DFT results

Calculations on rhombohedral SrCa3O4 [No. 166] with SevenNet-l3i5 (machine-learned potential) yield a cell volume per atom of 15.0 Å3/atom. With r²SCAN, we obtain for a (0001)-cut slab of Bi (roughly 8 Å in thickness, outermost Bi sites occupied by Sb) (remark: doubtful) a vacuum work function of 4.83 eV. Calculations on a freestanding sheet of rhombohedral InGaSeTe [No. 160] (1L nanosheet) with PET-OMAD-S+D3(BJ) (machine-learned potential) yield an enthalpy of formation of -0.23 eV per atom. With PBE+D3, we obtain for a sheet of Bi3SbTe6 [Pm] (2 layers) (remark: doubtful) a conduction band minimum below the vacuum level of 3.79 eV. With HSE06@PBE, we obtain for trigonal Hf3S4Se2 [No. 164] a calculated largest energy gap near the Fermi level of 0.862 eV and a calculated energy separation between the highest filled and lowest empty states of 0.862 eV. Calculations on monoclinic Ba2CaB2O6(100) surface [No. 12] (thickness t = 4.2 Å) with PBEsol yield a conduction band minimum below the vacuum level of 1.41 eV. Calculations on monoclinic In2SSe [No. 8] with PET-MAD-S 1.6+D3(BJ) (machine-learned potential) yield an enthalpy of formation of -0.71 eV per atom. With PET-MAD-S 1.6+D3(BJ) (machine-learned potential), we obtain for monoclinic YInSc5N7 [No. 8] a cell volume per atom of 11.8 Å3/atom.